[BEEF-vdW on rescaled rev-vdW-DF2 geometries] Si-terminated NbSi₂(101̄2) with one Nb atom 1.2 Å below the surface replaced by P, off-site relaxation of P (remark: the same calculation in rev-vdW-DF2 missed its lab check on pure metals; reference state: metastable, as a structure with a displaced host atom lies lower): energy of segregation from the corresponding site 4.1 Å deep to this site (negative if favorable) = -2.02 eV
[harmonic transition-state theory on r2SCAN+rVV10//rev-vdW-DF2] dissociation of adsorbed CH₂CH into CH₂C* and H* on Si-terminated C54 TiSi₂(111) (remark: the same calculation in rev-vdW-DF2 missed its lab check on barriers): log10 of the forward rate constant in s⁻¹ at 200 °C = 0.5, log10 of the forward rate constant in s⁻¹ at 300 °C = 2.8, log10 of the forward rate constant in s⁻¹ at 400 °C = 4.3, log10 of the backward rate constant in site⁻¹ s⁻¹ at 300 °C and unit coverages = 5.4